compound; symmetry; system; method; defect formation enthalpy ΔH_f [eV]
Hf3Zr3NiSb2; P31m; neutral H interstitial, 27-atom cell, from the pure elements; DFT-r2SCAN; -0.57